Simulation summary

At the PBEsol on rescaled r²SCAN geometries level, a $\mathrm{I_{i}}$ center in RuSi (ruthenium monosilicide) [Pm$\bar{3}$m] (kick-out configuration with I on the Si site, in equilibrium with 1 bar HI and 1 bar H$_{2}$, provided no compound precipitates) (remark: not checked against measurements; the small cell strains the interstitial, raising its energy) shows a log₁₀ c$_{eq}$ (dissolved I atoms per host atom, T = 100 °C) of -161.7, a log₁₀ c$_{eq}$ (dissolved I atoms per host atom, T = 400 °C) of -91.6 and a log₁₀ c$_{eq}$ (dissolved I atoms per host atom, T = 800 °C) of -59.0.